{"compound": "wurtzite GaN", "system": "gallium-site lithium next to gallium-site aluminum, charge -1, spin 1/2, about C1 symmetry, nucleus: N with 3 Ga at 1.94 Å, with the most spin", "method": "HSE", "a_iso(¹⁴N) [MHz]": 30.1, "dipolar hyperfine coupling T of ¹⁴N (A∥ = A_iso + 2T) [MHz]": 36.6, "CQ(¹⁴N) [MHz]": 4.31, "asymmetry parameter η": 0.00, "site spin magnetisation (Voronoi-cell integration) [electrons]": 0.791, "spin-up minus spin-down s occupation in the atom's PAW sphere [electrons]": 0.021}
{"compound": "the reaction CoCp(CO)2* → Co(cyclo[CCHCHCHCH])(CO)2* + H* on Co/Si-terminated CoSi(100) precovered with 2.6 N(CH3)2 per nm²", "system": "1.56 nm² cell", "method": "harmonic transition-state theory on rev-vdW-DF2", "remark": "this method missed its lab check on clean surfaces' barriers; may be too fast, as any rise to the separated fragments isn't counted", "log10 of the reactive uptake coefficient at 300 °C, excluding site blocking by the layer": 0.0}
{"compound": "single Si atom adsorbed on Rh(100)", "method": "r2SCAN+rVV10", "remark": "this method missed its lab check on barriers; the program warned about an electronic state", "ΔE_hop, easy direction [eV]": 1.363, "exchange diffusion barrier with a surface atom [eV]": 0.984}
{"compound": "Mo(110), with half a layer of O in threefold hollows (2×1)", "system": "surface Mo atom (bonded to O and 10 Mo, and to F of the adsorbate; 1.2 Å below the adsorbate-free surface's top heavy atom; one of 3 alike) beside reacted ClF3 (split into Cl (on Mo) and 3 × F (on Mo)), coverage 0.89 per nm²", "method": "RPBE ΔSCF on r2SCAN+rVV10 geometries", "remark": "its lab check passed, but had no case like this; other products may be lower", "EB(Mo 3d5/2) (EF = 0, calibrated to one experimental line) [eV]": 228.15, "Mo 3d5/2 binding energy shift relative to the substrate peak [eV]": 0.26}
{"compound": "ZnGaInO4", "space_group": "P2/m, No. 10", "system": "indium-site tin next to oxygen-site nitrogen, with its cations ordered, on the In site with 6 O neighbours at a mean 2.19 Å and the O site with 1 Ga + 3 In neighbours at a mean 2.15 Å, net spin 1 μB at charge +1 and 0 μB at charge 0", "method": "HISS", "remark": "the pair isn't bound at some charges", "ΔQ (+1/0) [amu^½ Å]": 3.11, "largest atomic displacement between the +1 and 0 charge states [Å]": 0.19}
{"compound": "a-InZnO (In:Zn = 1:2)", "system": "In atom (bonded to 5 O and 1 H; to 6 O without the defect; 2.10 Å from the defect) at an O vacancy holding two H (charge +2; as one H on metal and a hydroxyl; the missing O was bonded to 1 In and 3 Zn; nearest metals Zn at 1.9 Å, Zn at 2.0 Å, In at 2.2 Å, Zn at 2.2 Å and Zn at 2.8 Å)", "method": "HSE06 on r2SCAN geometries", "remark": "such values missed their lab check, which had only other elements; a learned potential made the glass", "¹¹⁵In NMR quadrupolar coupling parameter C_Q [MHz]": 140}
{"compound": "reaction Al(N(CH3)2)2(dmap)* → Al(N(CH3)2)2* + dmap* on Al-terminated NiAl(100)", "system": "dmap: 1-dimethylamino-2-propoxide", "method": "rev-vdW-DF2", "Al-O bond length in the transition state (breaking bond) [Å]": 2.88, "imaginary frequency of the transition state (magnitude, rigid slab) [cm-1]": 76, "net charge on the adsorbate at the saddle point (Bader partitioning) [e]": -1.72, "ZPVE correction to the forward barrier height [eV]": -0.02}
{"compound": "amorphous In-Ga-Zn oxide (In:Ga:Zn = 2:3:1)", "system": "O atom (neighbours Ga at 1.84 Å (which has 4 O), Ga at 1.85 Å (4 O), In at 2.25 Å (6 O); 2.57 Å from the defect) at interstitial H (charge -1; as H on metal; nearest metals Ga at 1.5 Å, Ga at 2.4 Å, Ga at 2.8 Å, Ga at 3.1 Å and Ga at 3.3 Å)", "method": "r2SCAN ΔSCF", "remark": "not checked against measurements; a learned potential made the glass; usually not the lowest form at this charge; includes a lasting rearrangement of the glass; without the cell's charged background, about 0.2 eV higher per unit of positive charge", "O 1s chemical shift in binding energy, referenced to the average of all O sites in the defect-free film [eV]": -0.20}